First-principles data

r2SCAN predicts that Cu2MgSiTe3Se (#8) has a hole eff. mass (directional harmonic avg.) of 0.329 m_0.